Compound & Space group & Case & Theory & Remark & Result \\
\hline
Na2MgSi & P63/mmc & - & r2SCAN meta-GGA & - & magnetic moment 0.0 μB/atom \\
KPb2SbTe4 & R-3m & - & r2SCAN meta-GGA & - & electronic part of the relative permittivity (ε$_{el}$) 15.85 \\
ReGaSi & P4/nmm, no. 129 & - & r2SCAN meta-GGA & - & volumetric mass density 11.56 g/cc; ΔE vs. competing phases -43 meV atom⁻¹; cohesive energy per atom 5.34 eV per atom \\
SrBrCl & P$\bar{6}$2m, no. 189 & - & r²SCAN, at 300 K with vibrations & - & mean atomic volume at T = 300 K (r²SCAN, lattice vibrations included) 28.22 Å3/atom \\
1T-Li$_2$NiO$_2$ & - & - & a learned potential, Reuss's bound at 300 K, on a structure that the potential relaxed and DFT didn't & - & MLFF Reuss bound on the bulk modulus at T = 300 K 118.5 GPa \\
Au$_4$Hg$_3$ & R$\bar{3}$m, no. 166 & - & r2SCAN meta-GGA & - & volumetric mass density 15.87 g/cc; ΔE vs. competing phases 49 meV atom⁻¹; cohesive energy per atom 2.13 eV per atom; density of states at the Fermi level 0.40 per eV per atom \\
Ti$_2$WGe$_2$ & P4/mbm, no. 127 & element: Ge & a learned potential, harmonic, on a structure that the potential relaxed and DFT didn't & - & MLIP-predicted lowest ω$_{opt}$(Γ) (< 0 if imaginary) 88 1/cm; ω$_{max}$(Γ) (MLIP, no LO-TO splitting) 344 1/cm; lowest phonon frequency at cell-doubling wavevectors from a machine-learning potential (negative if imaginary) 77 1/cm; MLIP minimum phonon frequency ω$_{min}$ (negative if imaginary, otherwise 0) 0 1/cm; highest phonon wavenumber calculated with a machine-learning force field 359 1/cm; ⟨ω$_{ph}$⟩ (ML potential) 209 1/cm \\
Sr$_2$CaTeO$_6$ & P2$_1$/c, no. 14 & - & r2SCAN meta-GGA & - & κ$_L$ (avg., isotopically pure, 300 K, r2SCAN-BTE) 2.75 W/m·K; 4-phonon to total scattering rate ratio for heat-carrying modes (phonon BTE, r2SCAN, 300 K) 11 % \\
LuPt$_2$ & Imma, no. 74 & - & r2SCAN meta-GGA & - & formation enthalpy -1.1 eV per atom \\
PbBi2S4 & Pnma & - & r2SCAN meta-GGA & without LO-TO splitting & ω$_{max}$(Γ) 296 1/cm \\
Sn$_2$Ta$_2$O$_7$ & I4$_1$md, no. 109 & - & HSE06 hybrid DFT & - & calculated lowest direct bandgap 2.74 eV \\
Ca$_2$HgSi & Fm$\bar{3}$m, no. 225 & - & r2SCAN meta-GGA & - & volumetric mass density 5.15 g/cc; cohesive energy per atom 2.86 eV per atom; density of states at the Fermi level 0.062 per eV per atom \\
LiLaS$_2$ & P3m1, no. 156 & - & r²SCAN+rVV10 & - & volumetric mass density 3.46 g/cc; ΔE vs. competing phases 87 meV atom⁻¹; cohesive energy per atom 5.07 eV per atom \\
LuNiP & P$\bar{6}$m2, no. 187 & - & r2SCAN meta-GGA & - & formation enthalpy -1.3 eV per atom \\
RuCu$_2$AlSi & P4/mmm, no. 123 & - & r2SCAN meta-GGA & - & formation enthalpy -0.3 eV per atom \\
LaMgNi$_3$Cu & R3m, no. 160 & - & r2SCAN meta-GGA & - & magnetic moment 0.0 μB/atom \\
KNb$_2$O$_5$ & I4$_1$/amd, no. 141 & - & r2SCAN meta-GGA & - & intermediate principal plasma energy normalized to the largest 1; mean interband contribution to Im ε between 800 and 2500 nm 9.3; ⟨σ$_{abs}$⟩/V over the 700–1350 nm band for a small sphere in H₂O 25.9 μm² per μm³; ⟨σ$_{abs}$⟩/V over the 400–700 nm band for a small sphere in H₂O 8.5 μm² per μm³ \\
antiperovskite Co$_3$AlC & - & - & r2SCAN meta-GGA & - & modulus of rigidity (G) 122 GPa; Young's modulus E 310 GPa \\
lithium metaborate & Pca2$_1$, no. 29 & - & r2SCAN meta-GGA & without LO-TO splitting & ω$_{max}$(Γ) 1510 1/cm \\
Ti2Ni3Pd3 & P63/mmc & - & r²SCAN, from the Fermi surface & - & ⟨ω$_p$⟩ 1.93 eV \\
GaIBr$_4$Cl$_4$ & P1, no. 1 & - & rev-vdW-DF2 & - & magnetic moment 0.0 μB/atom \\
TlAgMgCl6 & P312 & - & r2SCAN meta-GGA & - & CBM effective mass 0.71 m_e \\
Na2TeO4 & Pbam & - & DFT (PBEsol) & without LO-TO splitting & ω$_{max}$(Γ) 770 1/cm \\
Ag$_7$(PO$_4$)Te$_2$ & R3, no. 146 & - & HSE06 hybrid DFT & - & magnetic moment 0.0 μB/atom \\
BaTl & Pm$\bar{3}$m, no. 221 & - & r2SCAN meta-GGA & - & volumetric mass density 7.17 g/cc; ΔE vs. competing phases -42 meV atom⁻¹; cohesive energy per atom 2.59 eV per atom \\
Ge$_2$ON$_2$ & Cmc2$_1$, no. 36 & - & r²SCAN+rVV10 & - & highest zone-centre vibrational wavenumber excluding the longitudinal-optical (LO) shift 911 1/cm; Raman shift of the strongest line from 120 to 400 cm⁻¹ 220 1/cm; scattering efficiency S of the strongest band at Raman shifts from 120 to 400 cm⁻¹ 354.2 10⁻⁹ per cm and steradian; differential Raman cross-section per unit volume summed over all non-LO lines between 120 and 400 cm⁻¹ 485.6 10⁻⁹ per cm and steradian; integrated intensity of the strongest Raman peak between 120 and 400 cm⁻¹ relative to the whole spectrum 63 % \\
Rb$_3$SnP$_3$S$_8$ & Cmcm, no. 63 & - & r²SCAN with independent particles and HSE06's gap, at 589 nm & - & double refraction at 589 nm (if that is longer than the direct-gap wavelength) 0.368; real part of the refractive index at 589 nm (provided the direct gap exceeds the photon energy) 2.39 \\
GeBrCl & Pnma, no. 62 & - & HSE06 hybrid DFT & - & calculated lowest direct bandgap 2.37 eV \\
ZnMoN$_2$ & P6$_3$mc, no. 186 & - & r2SCAN meta-GGA & - & volume per atom 10 Å3/atom \\
Ba$_3$YSb$_2$O$_9$ & Immm, no. 71 & gap: G0W0, wavelength: 285, thickness: 500 & an independent-particle absorption spectrum (r²SCAN, shifted to G0W0's gap) & - & calculated energy of the absorption threshold above the fundamental gap 0.24 eV; refractive index at a wavelength of 285 nm 2.37; birefringence Δn at 285 nm 0.940 \\
YMgAl & P$\bar{6}$2m, no. 189 & - & r2SCAN meta-GGA & - & electrical resistivity at 300 K 36 μΩ·cm \\
TaNb$_2$InC$_2$ & R3m, no. 160 & - & r²SCAN, from the Fermi surface & - & ⟨ω$_p$⟩ 1.96 eV \\